First-principles data

According to r2SCAN on HSE06 geometries, a pair made of a boron atom occupying a gallium lattice site and a manganese atom occupying a gallium lattice site (B_Ga–Mn_Ga) in gallium(III) nitride (charge -1, spin 5/2, about C1 symmetry, nucleus: Ga with 4 N at 1.90 to 1.97 Å, 3.2 Å from the atom with the most spin) has an e²qQ/h for ⁶⁹Ga of -12.1 MHz and a ∫(ρ↑ − ρ↓) dV over the atom's Voronoi cell of 0.011 electrons.